Computed values

[B3LYP] Pt2ZrO6 in P-31m, No. 162: computed band gap = 3.41 eV
[DFT-PBEsol] Ca4N4SeS in C2: bulk modulus = 54 GPa